Within DD-PBE0, V_O defect in amorphous In-Zn oxide, In/Zn = 1/2 (remark: a learned potential made the glass; not checked against measurements) is found to have a std. dev. over samples of the long-range hopping barrier from the deepest site, charge +2 of 0.15 eV. Within HSE06 hybrid DFT, H_i in amorphous InGaZnO4 with a low mass density of 5.24 g/cm³ (remark: a learned potential made the glass; the activation energy is too high, to judge by measurements) is found to have a std. dev. over samples of the long-range hopping barrier from the deepest site, charge +1 of 0.13 eV. Within HSE06 hybrid DFT, H_i in a-In-Sn-O (In:Sn = 5:1) (remark: a learned potential made the glass; the activation energy is too high, to judge by measurements on In-Ga-Zn oxides) is found to have a std. dev. over samples of the long-range hopping barrier from the deepest site, charge +1 of 0.08 eV.